Calculated properties

single O vacancy in the near-interface region of an amorphous Al2O3/(-201)-oriented β-Ga2O3 structure, a-Al2O3 side, 1.9 Å from interface 2, site with 3 Al nearest neighbors by HISS (remark: one site in one model; shallow levels aren't counted; a lower structure may be missing) => stable charge across the gap of β-Ga2O3 2 e